First-principles data

- MnAlSi (space group I4mm): rVV10 (remark: without LO-TO splitting) highest-frequency Γ mode without LO–TO splitting 483 cm^-1
- InBNP (010) surface (space group Cm), 6.0 Å thin film: PBEsol (remark: doubtful: the cells may differ in a second way, such as a distortion that only some of them made, so their differences needn't come from the stated change) specific surface energy 0.10 J m⁻²
- Ni₃B (space group P1), Fe at the Ni position (next to 3 B and 10 Ni), 1 out of 24: HISS mean density of states in a window of roughly ±0.4 eV centred on EF 0.221 states/eV per atom, electron spin polarization in an energy window around EF 1.40 %, total spin moment per cell 14.61 Bohr magnetons, largest on-site spin moment 3.088 Bohr magnetons
- ScHfGe4 (space group Amm2), (110) surface, 8.0 Å film: PBEsol E_vac − EF 4.18 eV
- Cd₃Zn₃Se₅Te (space group Cm), In at the Cd position (site 2 of 3), 1 out of 9: BEEF-vdW (remark: doubtful: it includes the strain energy of another functional's geometry) substitution energy 0.87 eV
- HfPTe (space group Immm): HSEsol mean density of states in a window of roughly ±0.2 eV centred on EF 0.068 states/eV per atom
- PdCu₈ (100) surface (space group I4/mmm), 7.6 Å thin film: SevenNet-0 (machine-learned potential) specific surface energy 1.55 J m⁻²
- FePtCu₂ (space group I4̄m2): PBEsol mean density of states in a window of roughly ±0.4 eV centred on EF 0.707 states/eV per atom, electron spin polarization in an energy window around EF -56.76 %, largest on-site spin moment 2.949 Bohr magnetons
- Pd5AuCu8 (space group Amm2): r2SCAN mean density of states in a window of roughly ±0.4 eV centred on EF 0.374 states/eV per atom
- Sn₂Ge₃S₂Se₃ (space group Cm), Ga at the Ge position (site 1 of 3), 1 out of 9: r2SCAN (remark: doubtful: it relaxed to a cell whose proportions differ from the given one's by over 8%) calculated largest Eg near the Fermi energy 0.427 eV, calculated energy gap between occupied and unoccupied states 0.000 eV
- fluorite-type PtIn₂, Rh at the In position, 1 out of 16: PET-OMat-S (machine-learned potential) substitution energy 1.23 eV
- WMn₂Si (110) surface (space group Fm3̄m), 8.1 Å thin film: PBEsol+DMFT maximum long-time d-shell magnetic moment in the paramagnetic phase 0.902 Bohr magnetons, largest unscreened (instantaneous) d-shell local moment 2.144 Bohr magnetons, quasiparticle mass enhancement factor m*/mb 1.698
- Cs₂CrF₆ (110) surface (space group Fm3̄m), 6.3 Å thin film: r2SCAN (remark: doubtful: the reference from which the result counts may be unsound) specific surface energy 0.09 J m⁻²
- In₂SSeTe (space group Cm), two-dimensional crystal, thickness of 2 layers: rev-vdW-DF2 mean density of states in a window of roughly ±0.2 eV centred on EF 0.151 states/eV per atom
- HgTl (space group Pm3̄m): HSE06 calculated electronic band gap 0.00 eV
- CN (010) surface (space group Pnnm), 7.9 Å thin film: PBEsol (remark: doubtful) E_vac − EF 4.24 eV
- Ta₃Mo₄ (0001) surface (space group R3̄m), 13.0 Å thin film: PBEsol calculated electronic band gap 0.00 eV
- TiTaAl₂ (space group P4/mmm), Ga at the Al position, 1 out of 16: r2SCAN a 3.974 Å, unit-cell edge length c 4.094 Å, mean distance between the dopant and its 12 nearest neighbours 2.839 Å, volume change per atom -0.192 %
- CuCr₅Se₈ (space group I4̄m2), neutral Se-site vacancy (next to 3 Cr and 1 Cu), 28-site supercell, all Δμ = 0 relative to the elemental phases: optB88-vdW (remark: doubtful: it includes the strain energy of another functional's geometry) energy of formation 2.73 eV
- In₂AlN₂As (space group Imm2): r2SCAN mean density of states in a window of roughly ±0.2 eV centred on EF 0.032 states/eV per atom
- Zn₂Ge₂Sb₃P (space group C2): PBEsol Hill shear modulus 32.50 GPa, Young's modulus (Voigt–Reuss–Hill average) 82.18 GPa, frequency of the highest optical mode at Γ in the computed cell 334.9 cm^-1, ΔE_mix vs. I4̄2d ZnGeP₂ and I4̄2d ZnGeSb₂ 21.84 meV per atom, Poisson's ratio νH in the Hill approximation 0.264, speed of sound (longitudinal, polycrystalline) 4.322 km s⁻¹
- In4P3As (space group P3m1), S substituting for As (site 1 of 2), 1 in 6: PBEsol+D3(BJ) (remark: doubtful: it includes the strain energy of another functional's geometry) substitution energy -0.22 eV
- 2H-ZnS, Sb at the Zn position, dopant: Sb, 25%: WC (remark: doubtful) total spin moment per cell 0.265 Bohr magnetons, largest on-site spin moment 0.055 Bohr magnetons
- K₂CuVS₄ (100) surface (space group Fddd), 4.0 Å thin film: HSEsol calculated electronic band gap 1.20 eV